| formula | symmetry | system | theory | N(E) within ~0.4 eV of EF [states/eV per atom] |
|---|---|---|---|---|
| Ca2Pd3Zn | R-3m | Zr substituting for Ca, 1 in 8 | DFT (r2SCAN) | 0.438 |